DFT results

According to r²SCAN, orthorhombic ScCuSi$_{2}$ in Cmcm has a mean atoms-in-molecules (AIM) charge on Sc of 1.56 e, a mean atoms-in-molecules (AIM) charge on Cu of -0.73 e and a mean atoms-in-molecules (AIM) charge on Si of -0.41 e.
At the r²SCAN level, orthorhombic TmRuB$_{2}$ in Pnma shows a mean atoms-in-molecules (AIM) charge on Tm of 1.61 e, a mean atoms-in-molecules (AIM) charge on Ru of -0.40 e and a mean atoms-in-molecules (AIM) charge on B of -0.60 e.
According to r²SCAN, tetragonal Ta$_{6}$CrPt in I4/mmm has a mean atoms-in-molecules (AIM) charge on Ta of 0.34 e, a mean atoms-in-molecules (AIM) charge on Cr of -0.12 e and a mean atoms-in-molecules (AIM) charge on Pt of -1.91 e.
At the r²SCAN level, monoclinic Cu$_{6}$Ge$_{5}$ in C2/c shows a mean atoms-in-molecules (AIM) charge on Cu of -0.03 e and a mean atoms-in-molecules (AIM) charge on Ge of 0.04 e.
At the r²SCAN level, monoclinic PdPt$_{5}$Cu$_{6}$ in P2/m shows a mean atoms-in-molecules (AIM) charge on Pd of -0.15 e, a mean atoms-in-molecules (AIM) charge on Pt of -0.43 e and a mean atoms-in-molecules (AIM) charge on Cu of 0.39 e.
At the r²SCAN level, hexagonal Sc$_{3}$Mg$_{3}$Pt$_{2}$Au in P$\bar{6}$2m shows a mean atoms-in-molecules (AIM) charge on Sc of 1.59 e, a mean atoms-in-molecules (AIM) charge on Mg of 1.49 e, a mean atoms-in-molecules (AIM) charge on Pt of -3.00 e and a mean atoms-in-molecules (AIM) charge on Au of -3.22 e.
According to r²SCAN+U, monoclinic Sr$_{2}$CePuO$_{6}$ in P2$_{1}$/c has a mean atoms-in-molecules (AIM) charge on Sr of 1.61 e, a mean atoms-in-molecules (AIM) charge on Ce of 2.35 e, a mean atoms-in-molecules (AIM) charge on Pu of 2.41 e and a mean atoms-in-molecules (AIM) charge on O of -1.33 e.
According to r²SCAN+U, tetragonal Sr$_{2}$CaCu$_{3}$O$_{6}$ in P4/mmm has a mean atoms-in-molecules (AIM) charge on Sr of 1.60 e, a mean atoms-in-molecules (AIM) charge on Ca of 1.58 e, a mean atoms-in-molecules (AIM) charge on Cu of 0.92 e and a mean atoms-in-molecules (AIM) charge on O of -1.26 e.
At the r²SCAN level, tetragonal MnNiAl$_{2}$ in P4/mmm shows a mean atoms-in-molecules (AIM) charge on Mn of -0.91 e, a mean atoms-in-molecules (AIM) charge on Ni of -1.70 e and a mean atoms-in-molecules (AIM) charge on Al of 1.31 e.
According to r²SCAN, orthorhombic LaNiCuIn$_{5}$ in Imm2 has a mean atoms-in-molecules (AIM) charge on La of 1.49 e, a mean atoms-in-molecules (AIM) charge on Ni of -0.64 e, a mean atoms-in-molecules (AIM) charge on Cu of -0.55 e and a mean atoms-in-molecules (AIM) charge on In of -0.06 e.
According to r²SCAN, Rb4CdU3O12 in Im-3m has a mean atoms-in-molecules (AIM) charge on Rb of 0.85 e, a mean atoms-in-molecules (AIM) charge on Cd of 1.38 e, a mean atoms-in-molecules (AIM) charge on U of 2.97 e and a mean atoms-in-molecules (AIM) charge on O of -1.14 e.
According to r²SCAN, orthorhombic Fe$_{3}$Ge in Pmmn has a mean atoms-in-molecules (AIM) charge on Fe of 0.15 e and a mean atoms-in-molecules (AIM) charge on Ge of -0.46 e.
According to r²SCAN+rVV10, the calcium lanthanum osmium iodide CaLa6OsI12 in #148 has a mean atoms-in-molecules (AIM) charge on Ca of 1.51 e, a mean atoms-in-molecules (AIM) charge on La of 1.58 e, a mean atoms-in-molecules (AIM) charge on Os of -2.58 e and a mean atoms-in-molecules (AIM) charge on I of -0.70 e.
According to r²SCAN, orthorhombic MgFeP in Pnma has a mean atoms-in-molecules (AIM) charge on Mg of 1.64 e, a mean atoms-in-molecules (AIM) charge on Fe of 0.20 e and a mean atoms-in-molecules (AIM) charge on P of -1.84 e.
At the r²SCAN+U+rVV10 level, monoclinic Cu$_{2}$PuBr$_{6}$ in P2$_{1}$/c shows a mean atoms-in-molecules (AIM) charge on Cu of 0.54 e, a mean atoms-in-molecules (AIM) charge on Pu of 2.01 e and a mean atoms-in-molecules (AIM) charge on Br of -0.52 e.
At the r²SCAN level, GdMgPt in P-62m shows a mean atoms-in-molecules (AIM) charge on Gd of 1.48 e, a mean atoms-in-molecules (AIM) charge on Mg of 1.44 e and a mean atoms-in-molecules (AIM) charge on Pt of -2.92 e.
According to r²SCAN, Zr13In3 in Amm2 has a mean atoms-in-molecules (AIM) charge on Zr of 0.27 e and a mean atoms-in-molecules (AIM) charge on In of -1.19 e.
According to r²SCAN, orthorhombic Yb$_{2}$In in Pnma has a mean atoms-in-molecules (AIM) charge on Yb of 1.06 e and a mean atoms-in-molecules (AIM) charge on In of -2.12 e.
According to r²SCAN+U+rVV10, rhombohedral Mn$_{3}$GeBr$_{8}$ in R$\bar{3}$m has a mean atoms-in-molecules (AIM) charge on Mn of 1.35 e, a mean atoms-in-molecules (AIM) charge on Ge of 1.00 e and a mean atoms-in-molecules (AIM) charge on Br of -0.63 e.
At the r²SCAN level, monoclinic Ca$_{3}$Y$_{2}$Sb$_{3}$O$_{14}$ in C2/m shows a mean atoms-in-molecules (AIM) charge on Ca of 1.62 e, a mean atoms-in-molecules (AIM) charge on Y of 2.29 e, a mean atoms-in-molecules (AIM) charge on Sb of 3.11 e and a mean atoms-in-molecules (AIM) charge on O of -1.34 e.
At the r²SCAN level, SbO2F in Cc shows a mean atoms-in-molecules (AIM) charge on Sb of 3.19 e, a mean atoms-in-molecules (AIM) charge on O of -1.22 e and a mean atoms-in-molecules (AIM) charge on F of -0.74 e.
At the r²SCAN level, tetragonal ScAg$_{2}$In$_{4}$ in P4/mmm shows a mean atoms-in-molecules (AIM) charge on Sc of 1.38 e, a mean atoms-in-molecules (AIM) charge on Ag of -0.58 e and a mean atoms-in-molecules (AIM) charge on In of -0.06 e.
At the r²SCAN level, hexagonal Ba$_{2}$Mg$_{6}$Si$_{3}$ in P$\bar{6}$2m shows a mean atoms-in-molecules (AIM) charge on Ba of 1.19 e, a mean atoms-in-molecules (AIM) charge on Mg of 1.25 e and a mean atoms-in-molecules (AIM) charge on Si of -2.85 e.
At the r²SCAN level, monoclinic Ba$_{2}$Pt$_{6}$SiSb in C2/m shows a mean atoms-in-molecules (AIM) charge on Ba of 1.39 e, a mean atoms-in-molecules (AIM) charge on Pt of -0.76 e, a mean atoms-in-molecules (AIM) charge on Si of 1.34 e and a mean atoms-in-molecules (AIM) charge on Sb of 0.43 e.